Computed values

Mg3ZnSe4 (R-3m) by DFT (r2SCAN) => harmonic mean of the directional hole effective masses 0.610 mₑ
BeZn2S3 (Imm2), pressurized to 3 GPa by hybrid DFT (HSE06) => calculated VBM–CBM gap 4.07 eV
Zn2Pb2AsP2Sb (C2) by DFT (PBEsol) => mean density of states in a window of roughly ±0.2 eV centred on E_F 0.078 states/eV per atom, shear modulus (VRH average) 25.50 GPa, Young's modulus (Voigt–Reuss–Hill average) 66.31 GPa, polycrystalline Poisson's ratio ν (Hill average) 0.300, isotropic aggregate V_P 3.746 km s⁻¹, transverse elastic wave velocity in the polycrystal 2.001 km s⁻¹
Ca2OsO6 (P-3) by DFT (LDA) => volume 11.1 Å³/atom
MgSnO3 (Cmcm) by DFT (r2SCAN) => calculated VBM–CBM gap 2.82 eV; vs measured: MgSnO3 (phase not stated): optical gap = 3.38 eV (film, direct allowed, spray-deposited from 1:1 Mg:Sn solution, annealed at 500 C, Tauc plot)
Ca4AlAs (P4/mmm) by PET-OMat-S (machine-learned potential) => bulk modulus 29 GPa
WNi2 (P6/mmm) by hybrid DFT (HSE06) => mean density of states in a window of roughly ±0.2 eV centred on E_F 0.505 states/eV per atom, average v_F 6.533 10⁵ m/s, shear modulus (VRH average) 102.4 GPa, Young's modulus (Voigt–Reuss–Hill average) 273.8 GPa, elastic constant C11 450.6 GPa, elastic constant C12 232.1 GPa
In2GaN3 (P-3m1) by r2SCAN+SOC => calculated min. direct gap 1.062 eV